First-principles data

r²SCAN+rVV10 gives CuZrF6·4H2O (P21/c) a shear modulus of 15.7 GPa, a Young's modulus of 38.2 GPa, a Poisson ratio of 0.21, a density of 2.90 g/cm³, a hydrostatic bulk modulus of 19.0 GPa and a universal anisotropy index of 2.1. hybrid DFT (HSE06) gives C18H10CrO5 (P-1) a computed least direct gap of 2.89 eV and a computed band gap with spin-orbit coupling of 2.85 eV.